| crystal | space group | case | theory | remark | result |
|---|---|---|---|---|---|
| PbTi2HfO6 | P4/mmm | - | DFT-r2SCAN | doubtful | DOS near EF (about ±0.2 eV) 0.288 states/eV per atom |
| ordered NbAs0.25P0.75 | Pmm2 | (001) plane strained biaxially by -2% | DFT-PBEsol | - | DOS near EF (about ±0.2 eV) 0.172 states/eV per atom; strain energy Es 15.72 meV atom⁻¹; average in-plane normal stress (+ tensile, − compressive) -7.691 GPa |
| Fe7Co6Ni | P2/m | +0.5% biaxial strain in the (001) plane | revPBE | - | magnetic moment 2.23 μB/atom |
| GeSi5C6 | P31m | (10-10) plane strained biaxially by +1% | LAK | - | direction-averaged hole mass mh (harmonic mean) 0.602 m₀ |